PrRe4Si2 [Cmmm], (010) surface, ending in Pr over Si and, on the other side, ending in Si over 2 Re; r²SCAN; average surface energy 1.57 J m⁻²; mean surface stress (f_xx + f_yy)/2 (tension positive) -0.1 N/m
ZnDy₂S₄ [Pnma], V_Zn defect, at the defect's most favorable μ limit; r2SCAN with HSE06 band edges; formation energy for E_F in the middle of the band gap 0.71 eV
Bi2O2Te0.75Se0.25 [I4/mmm], random alloy; HSE06; computed E_g 0.6 eV
In₀.₅Ga₀.₅Se [R3m], statistically disordered mixed crystal; r2SCAN+rVV10; average In–In nearest-neighbor distance 2.75 angstrom; average indium–gallium nearest-neighbour (NN) separation 2.61 angstrom; average indium–selenium nearest-neighbour (NN) separation 2.64 angstrom; average Ga–Ga nearest-neighbor distance 2.47 angstrom; average gallium–selenium nearest-neighbour (NN) separation 2.47 angstrom
La₅Li₅Si₄N₁₂ [P4̄b2], (110) surface plane, top layer a half layer of La₄N₄, then N; r²SCAN; La surface-atom displacement along the outward normal, referenced to the slab center -0.09 angstrom; N surface-atom displacement along the outward normal, referenced to the slab center -0.17 angstrom
Hg₂AsO₄F [C2/c], Co_Hg defect; DD-RSH-CAM; (+1/0) donor level above the valence band 2.03 eV; (+1/0) donor level below the conduction band 1.72 eV
Mg₂SrSb₂ [P3̄m1], electron trapped by its own lattice distortion; r2SCAN+rVV10 (remark: no self-trapped carrier was found); stabilisation energy of the self-trapped state 0.00 eV
C₃₀H₂₈Co₂N₆O₁₀ [P1̄], (100) surface plane, top layer H (out of CH₂), then HO (out of C₂H₃O), O, H (out of CoHO), CoO (out of CoHO), CH, H, CHNO, CN, CH, C₂H₂ (out of C₂H₃O), C, C, CHNO, CH₂, CH (out of CH₂) and 2 C, from the bulk band edges; HSE06; E_vac − E_VBM 5.7 eV
wurtzite InAs [P6₃mc], Inᵢ defect; r2SCAN+rVV10 with HSE06 band edges (remark: further charges may be stable); (+1/0) donor level above the valence band 0.46 eV; (+1/0) donor level below the conduction band 0.00 eV
Ir3Si7 [Im-3m], (211) surface, ending in 4 Si over 2 Si; r²SCAN; work function φ 5.1 eV
SrLaO2(O2) [Cm], (110) surface, ending in O over O and Sr, from the bulk band edges; HSE06; CBM depth below vacuum 3.8 eV
BaGe₂O₅ [Cmce], K_Ba defect; r2SCAN with HSE06 band edges (remark: further charges may be stable); 300 K emission peak width (FWHM) for capture of a CBM electron by the 0 charge state 0.70 eV